First-principles data

With PBE0-D3(BJ), we obtain for the gas-phase reaction AlH(CH3)Cl → AlCl + CH4 (remark: not checked against measurements) a molar reaction enthalpy at 298 K of 63.0 kJ mol⁻¹ and a reaction entropy at 298 K and 1 bar of 102 J/(mol K). Calculations on the gas-phase ligand exchange TiCl4 + Al(CH3)3 → Ti(CH3)Cl3 + Al(CH3)2Cl with CCSD(T)//ωB97X-D3(BJ) (remark: not checked against measurements) yield a ΔH of reaction at 298 K of -18.0 kJ mol⁻¹. With PBE0-D3(BJ), we obtain for the gas-phase reaction TiMe4 + H2O → TiMe3(OH) + CH4 (remark: not checked against measurements) an enthalpy change of the reaction at 298 K of -173.3 kJ mol⁻¹ and a reaction entropy at 298 K and 1 bar of 14 J/(mol K). With ωB97M(2)//PBE0-D3(BJ), we obtain for the gas-phase reaction Ti(NMe2)4 + HF → TiF(NMe2)3 + HNMe2 (remark: not checked against measurements) an enthalpy change of the reaction at 298 K of -109.9 kJ mol⁻¹. Calculations on the gas-phase addition CrO2Cl2 + H2O → CrO(OH)2Cl2 with CCSD(T)//ωB97X-D3(BJ) (remark: not checked against measurements) yield a ΔH of reaction at 298 K of 100.2 kJ mol⁻¹. Calculations on the gas-phase reaction BCl2(O2CH) → BHCl2 + CO2 with ωB97M(2)//PBE0-D3(BJ) (remark: not checked against measurements) yield an enthalpy change of the reaction at 298 K of 56.7 kJ mol⁻¹. With optB88-vdW//PBE0-D3(BJ), we obtain for the gas-phase reaction C2H4 → C2H2 + H2 (remark: not checked against measurements) a molar reaction enthalpy at 298 K of 175.5 kJ mol⁻¹. Calculations on the gas-phase reaction NbH3Cp2 → NbH2Cp2 + H with PBE0-D3(BJ) (remark: not checked against measurements) yield a molar reaction enthalpy at 298 K of 246.2 kJ mol⁻¹ and a reaction entropy at 298 K and 1 bar of 123 J/(mol K). With r²SCAN-D4//ωB97X-D3(BJ), we obtain for the gas-phase reaction HfI4 + cyclo[OSiH2OSiH2OSiH2] → Hf(OSiH2OSiH2OSiH2I)I3 (second reactant: a molecular model of a siloxane ring of three Si; surface modeled: silica) (remark: not checked against measurements; the new group bends back onto the metal, which a surface may not allow; the bond is only partly broken in the product) a ΔH of reaction at 298 K of -12.8 kJ mol⁻¹. With PBE0-D3(BJ), we obtain for the gas-phase reaction CH3CHNCH3 → CH3CHNCH2 + H (remark: not checked against measurements) a molar reaction enthalpy at 298 K of 351.0 kJ mol⁻¹ and a reaction entropy at 298 K and 1 bar of 119 J/(mol K). With r²SCAN-D4//ωB97X-D3(BJ), we obtain for the vapor-phase ligand metathesis of SiCl(CH3)3 with AlCl3 giving SiCl2(CH3)2 and Al(CH3)Cl2 (remark: not checked against measurements) a ΔH of reaction at 298 K of 39.6 kJ mol⁻¹. Calculations on the gas-phase reaction Si2Cl6 + NH3 → SiCl3(NH2) + SiHCl3 with ωB97M(2)//PBE0-D3(BJ) (remark: not checked against measurements) yield an enthalpy change of the reaction at 298 K of -78.1 kJ mol⁻¹. With optB88-vdW//PBE0-D3(BJ), we obtain for the gas-phase reaction BH2Br → BH + HBr (remark: not checked against measurements) a molar reaction enthalpy at 298 K of 438.1 kJ mol⁻¹. Calculations on the gas-phase reaction CH3C(CH3)NH → CH3CNH + CH3 with RPBE//PBE0-D3(BJ) yield a molar reaction enthalpy at 298 K of 325.3 kJ mol⁻¹. Calculations on the vapor-phase ligand metathesis of AlH(CH3)2 with SiH2Cl2 giving AlH2(CH3) and SiHCl2CH3 with CCSD(T)//ωB97X-D3(BJ) (remark: not checked against measurements) yield a ΔH of reaction at 298 K of -13.8 kJ mol⁻¹. With PW6B95-D3(BJ)//ωB97X-D3(BJ), we obtain for the gas-phase reaction Mo(MeCp)(CO)(NO) + Si(OH)(NH2)3 → MoH(OSi(NH2)3)(MeCp)(CO)(NO) (second reactant: a molecular model of a silanol on nitride; surface modeled: silicon nitride) (remark: not checked against measurements) a ΔH of reaction at 298 K of -102.7 kJ mol⁻¹. Calculations on the gas-phase reaction AlH3 → AlH + H2 with r²SCAN+rVV10//PBE0-D3(BJ) (remark: the same calculation in ωB97M-V missed its lab check) yield a molar reaction enthalpy at 298 K of 139.1 kJ mol⁻¹. Calculations on the gas-phase reaction Ir(hfac)(cod) + NH3 → Ir(NH2)(cod) + Hhfac (cod: 1,5-cyclooctadiene, hfac: hexafluoroacetylacetonato) with PBE0-D3(BJ) (remark: not checked against measurements; a species has a lower, rearranged form) yield an enthalpy change of the reaction at 298 K of 188.5 kJ mol⁻¹ and a reaction entropy at 298 K and 1 bar of 63 J/(mol K). With rev-vdW-DF2//PBE0-D3(BJ), we obtain for the gas-phase reaction Al(CH3)I2 → Al(CH3)I + I (remark: not checked against measurements) a molar reaction enthalpy at 298 K of 321.0 kJ mol⁻¹. Calculations on the gas-phase reaction CH3CH(CH3)CHC(CH3)CH3 → Hdmpd + H2 (Hdmpd: 2,4-dimethyl-1,3-pentadiene) with r²SCAN+rVV10//PBE0-D3(BJ) (remark: not checked against measurements) yield a molar reaction enthalpy at 298 K of 114.5 kJ mol⁻¹. With CCSD(T)//ωB97X-D3(BJ), we obtain for the gas-phase reaction Al(CH3)3 + Si(OCH3)(OSiH3)3 → Al(CH3O)(CH3)2 + Si(CH3)(OSiH3)3 (second reactant: a molecular model of a methoxy group; surface modeled: silica) (remark: not checked against measurements) a ΔH of reaction at 298 K of -32.8 kJ mol⁻¹. Calculations on the gas-phase reaction TiCp(NMe2)3 + H2O → Ti(NMe2)3(OH) + CpH with r²SCAN-D4//PBE0-D3(BJ) (remark: not checked against measurements) yield an enthalpy change of the reaction at 298 K of -3.2 kJ mol⁻¹. With ωB97M(2)//PBE0-D3(BJ), we obtain for the gas-phase reaction Ga(tBu)3 + HF → Ga(tBu)2F + isobutane an enthalpy change of the reaction at 298 K of -147.6 kJ mol⁻¹. Calculations on the gas-phase conversion of TaF5 to TaF4I via protonolysis by HI with release of HF with PBE0-D3(BJ)//ωB97X-D3(BJ) (remark: the same calculation in ωB97M-V missed its lab check on transition metals' reaction enthalpies) yield a ΔH of reaction at 298 K of 41.7 kJ mol⁻¹.